{"formula": "(0001)-oriented β-Si3N4 with surface concentrations of 6.0 × 10¹⁴ NH2/cm² and 6.0 × 10¹⁴ NH/cm²", "case": "surface N atom (bonded to 2 H and Si, and to B of the adsorbate; donating an H bond to N; level with the adsorbate-free surface's top heavy atom) beside intact adsorbed BMe3, coverage = 0.67/nm2", "xc": "r²SCAN ΔSCF on r²SCAN+rVV10 geometries", "remark": "its lab check passed, but had no case like this", "N 1s core-electron binding energy (CEBE) from the adsorbate-free substrate's vacuum level on a scale anchored to one measured line [eV]": 402.78, "N 1s BE shift from the substrate signal [eV]": 2.36, "initial-state contribution to the N 1s core-level shift relative to the substrate peak [eV]": 1.64, "core-hole screening contribution to the N 1s BE shift relative to the substrate signal [eV]": 0.72}